DFT results

At the DFT-PBEsol level, tetragonal Ga2MgSrZn (I-4m2) shows an average DOS within approximately ±0.2 eV of the Fermi level of 0.401 states/eV per atom.